Computed values

Calculations on an In atom (neighbours O at 2.03, 2.05, 2.07 and 2.12 Å; nearest metal In at 3.11 Å; 2.44 Å from the defect) at an O vacancy (charge +2; the missing O was bonded to 2 In and 1 Zn; nearest metals Zn at 2.1 Å, In at 2.4 Å, In at 2.8 Å, Zn at 3.1 Å and Zn at 3.1 Å) in non-crystalline In–Ga–Zn oxide with [In]:[Ga]:[Zn] = 2:1:3 with r2SCAN ΔSCF (remark: not checked against measurements; a learned potential made the glass; includes a lasting rearrangement of the glass; without the cell's charged background, about 0.2 eV higher per unit of positive charge) yield a core-level In 3d binding-energy shift (relative to its element's mean in the defect-free film) of 0.38 eV. Calculations on the reaction Sc(Me2amd)* + H(Me2amd)(g) → Sc(Me2amd)2* + H* (on O) (Me2amd = N,N'-dimethylacetamidinate) at a top Sc atom (originally bonded to 5 O) on bare bixbyite Sc<sub>2</sub>O<sub>3</sub>(111) surface (surface unit cell of 1.67 nm²) with r2SCAN+rVV10 (remark: not checked against measurements; a state may be metastable) yield a reaction energy of the ligand's uptake of -0.48 eV. With TASK, we obtain for an O vacancy near the interface of SiO<sub>2</sub> on relaxed Si<sub>0.25</sub>Ge<sub>0.75</sub>(001) (z = 4.0 Å into a-SiO<sub>2</sub> (z = 0 at interface 1), bonding neighbors: 2 Si) (remark: one site in one model; one charge is only metastable; not converged with the cell's size; the same calculation in HSE06 missed its lab check) a transition level above valence band of Si0.25Ge0.75 (+2/+1) of -1.16 eV and a transition level above valence band of Si0.25Ge0.75 (+2/0) of -2.21 eV. With binary-encounter-Bethe (BEB) theory on G0W0 levels//ωB97X-D3(BJ), we obtain for gaseous Mo(PH3) (name: (phosphine)molybdenum) (remark: not checked against measurements; a species has a lower, rearranged form) an electron-impact ionization rate coefficient (Maxwellian electrons, kT = 2 eV) of 3.1e-15 m³/s, an electron-impact ionization rate coefficient (Maxwellian electrons, kT = 3 eV) of 1.2e-14 m³/s, an electron-impact ionization rate coefficient (Maxwellian electrons, kT = 5 eV) of 4.4e-14 m³/s and an electron-impact ionization rate coefficient (Maxwellian electrons, kT = 10 eV) of 1.4e-13 m³/s. With ωB97X-D3(BJ), we obtain for the gas-phase protonolysis TS for TiF<sub>4</sub> + CH<sub>3</sub>CH<sub>2</sub>OH → Ti(CH<sub>3</sub>CH<sub>2</sub>O)F<sub>3</sub> + HF (on the singlet potential energy surface) a H-F distance (forming bond) of 1.12 Å and a H-F Mayer bond order (forming bond) of 0.52. With r2SCAN, we obtain for a Ga atom (bonded to 4 O; 3.19 Å from the defect) at an O vacancy (charge 0; the missing O was bonded to 1 In and 3 Ga; nearest metals Ga at 1.5 Å, Ga at 2.0 Å, Ga at 2.4 Å, In at 2.5 Å and Ga at 3.2 Å) in non-crystalline In–Ga–Zn oxide with [In]:[Ga]:[Zn] = 1:4:1 (remark: not checked against measurements; a learned potential made the glass; with the core hole its sign may differ) an initial-state Ga 1s binding-energy shift (relative to its element's mean in the defect-free film) of -0.05 eV and an initial-state Ga 1s binding-energy shift (relative to the same atom without the defect) of 0.06 eV. With PBEsol on rescaled r2SCAN geometries, we obtain for cleavage through a sheet of Ta on Co sites in the (111) plane of cobalt disilicide (space group Fm-3m) (CaF2-type structure, Ta areal density 2.05 nm⁻² or 1 per 4 in-plane primitive cells, neutral supercell, cut between layers spaced 1.53 Å, Si outermost on both faces) (remark: not checked against measurements) a change in the relaxed work of separation per Ta atom (its segregation energy from the crystal to the new surface, negative if it embrittles) of -1.05 eV, a relative change in the relaxed work of separation (from the pure crystal's) of -10.0 % and a relaxed work of separation (both faces together) of 3.08 J/m². Calculations on the reaction HF(g) → F(surface) + 1/2 H2(g) on initially bare Ru(10-10), after adsorbing 17.4 F per nm² (0.92 nm² cell) with rev-vdW-DF2//r2SCAN+rVV10 (remark: r2SCAN+rVV10 missed its lab check; a rebuilt layer, which a real surface needn't reach; its electronic state is in doubt; r2SCAN+rVV10's magnetism here may be an artefact) yield a mean reaction energy (from zero up to this coverage) of -0.04 eV.